{"formula": "monoclinic gold indium antimonide Au₈In₂Sb", "sg": "C2/m, #12", "xc": "PBEsol", "theoretical density [g cm⁻³]": 15.00, "mean nearest-neighbour distance [Å]": 2.788, "unit cell dimension a [Å]": 8.004, "cell length b [Å]": 13.03, "lattice constant c [Å]": 5.464, "conventional-cell β [degrees]": 131.5}
{"formula": "tetragonal Sc-Ni-Ga compound Sc₅Ni₄Ga", "sg": "P4/mmm, #123", "xc": "r2SCAN", "theoretical density [g cm⁻³]": 5.414, "mean nearest-neighbour distance [Å]": 2.743, "unit cell dimension a [Å]": 3.175, "lattice constant c [Å]": 16.11, "average distance from the Ni site to its 8 nearest neighbors [Å]": 2.735}
{"formula": "cubic BaSrCrSnO₆", "sg": "F4̄3m, #216", "case": "(001)-plane biaxial strain: +3%", "xc": "r2SCAN", "theoretical density [g cm⁻³]": 6.177, "mean nearest-neighbour distance [Å]": 2.138, "shortest bond length from Sn to its first coordination sphere [Å]": 2.037, "distance from tin to the furthest atom in its first coordination sphere [Å]": 2.099, "perpendicular strain ε_⊥ along the (001) normal [%]": -2.054}
{"formula": "trigonal calcium potassium selenide CaK₂Se₂", "sg": "P3̄m1, #164", "xc": "r2SCAN", "theoretical density [g cm⁻³]": 2.905, "mean nearest-neighbour distance [Å]": 3.096, "unit cell dimension a [Å]": 4.745, "lattice constant c [Å]": 8.096, "average distance from the K site to its 7 nearest neighbors [Å]": 3.338}
{"formula": "rhombohedral Kr", "sg": "R3̄m, #166", "case": "P = 8 GPa", "xc": "HSE06+D3", "theoretical density [g cm⁻³]": 4.792, "mean nearest-neighbour distance [Å]": 3.450, "shortest Kr nearest-neighbor distance [Å]": 3.450, "observed": "Kr (solid, Fm-3m) at ambient pressure: density 2.801 g/cm³ (solid at the melting point)"}
{"formula": "trigonal niobium titanium oxide NbTi₂O₆", "sg": "P312, #149", "xc": "r2SCAN", "theoretical density [g cm⁻³]": 4.896, "average distance from the Nb site to its 6 nearest neighbors [Å]": 2.004}
{"formula": "orthorhombic Ti-Ta compound TiTa", "sg": "Pmmn, #59", "xc": "PBEsol", "theoretical density [g cm⁻³]": 11.11, "mean nearest-neighbour distance [Å]": 2.791, "unit cell dimension a [Å]": 3.307, "cell length b [Å]": 4.459, "lattice constant c [Å]": 9.277, "average distance from the Ta site to the atoms in its nearest-neighbour shell [Å]": 2.943}
{"formula": "orthorhombic La-Ir-Ga compound LaIrGa₂", "sg": "Cmcm, #63", "xc": "r2SCAN", "theoretical density [g cm⁻³]": 9.347, "mean nearest-neighbour distance [Å]": 2.695, "unit cell dimension a [Å]": 4.330, "cell length b [Å]": 18.11, "lattice constant c [Å]": 4.265, "average distance from the Ir site to its 5 nearest neighbors [Å]": 2.536}
{"formula": "TiPbC2", "sg": "P3m1", "xc": "r2SCAN+rVV10", "theoretical density [g cm⁻³]": 6.828, "mean nearest-neighbour distance [Å]": 2.023, "unit cell dimension a [Å]": 3.556, "lattice constant c [Å]": 24.79, "average distance from the Ti site to the atoms in its nearest-neighbour shell [Å]": 2.049}
{"formula": "rhombohedral C₆Ge₃Si₅", "sg": "R3m, #160", "xc": "r2SCAN", "theoretical density [g cm⁻³]": 3.931, "mean nearest-neighbour distance [Å]": 1.893, "unit cell dimension a [Å]": 2.971, "lattice constant c [Å]": 71.36, "average distance from the C site to its 4 nearest neighbors [Å]": 1.791}
{"formula": "monoclinic Ta-V-Fe compound Ta₄VFe", "sg": "C2/m, #12", "xc": "r2SCAN", "remark": "doubtful", "theoretical density [g cm⁻³]": 14.36, "mean nearest-neighbour distance [Å]": 2.689, "unit cell dimension a [Å]": 10.17, "cell length b [Å]": 3.165, "lattice constant c [Å]": 6.297, "conventional-cell β [degrees]": 108.5}
{"formula": "trigonal zirconium tin telluride ZrSn₂Te₆", "sg": "P3̄m1, #164", "xc": "r2SCAN+D3(BJ)", "theoretical density [g cm⁻³]": 6.279, "mean nearest-neighbour distance [Å]": 2.933, "unit cell dimension a [Å]": 4.072, "average distance from the Te site to its 3 nearest neighbors [Å]": 2.934}
{"formula": "K2MgZrSe3S", "sg": "P1", "xc": "HSE06", "theoretical density [g cm⁻³]": 3.769, "mean nearest-neighbour distance [Å]": 2.788, "unit cell dimension a [Å]": 7.902, "cell length b [Å]": 7.932, "lattice constant c [Å]": 8.782}
{"formula": "Sc4SiO8", "sg": "C2/m", "xc": "r2SCAN", "theoretical density [g cm⁻³]": 3.762, "mean nearest-neighbour distance [Å]": 1.918, "unit cell dimension a [Å]": 12.68, "cell length b [Å]": 3.078, "lattice constant c [Å]": 9.458, "conventional-cell β [degrees]": 126.6}
{"formula": "orthorhombic GaAlNSb", "sg": "Pmc2₁, #26", "xc": "r2SCAN", "theoretical density [g cm⁻³]": 5.247, "mean nearest-neighbour distance [Å]": 2.132, "unit cell dimension a [Å]": 3.699, "cell length b [Å]": 6.573, "lattice constant c [Å]": 6.052, "average distance from the N site to its 4 nearest neighbors [Å]": 2.000}
{"formula": "tetragonal manganese cobalt niobium silicide MnCoNbSi₂", "sg": "I4̄m2, #119", "xc": "PBEsol", "remark": "not the ground state", "theoretical density [g cm⁻³]": 6.765, "mean nearest-neighbour distance [Å]": 2.362, "unit cell dimension a [Å]": 3.572, "lattice constant c [Å]": 10.12, "average distance from the Nb site to its 16 nearest neighbors [Å]": 2.935}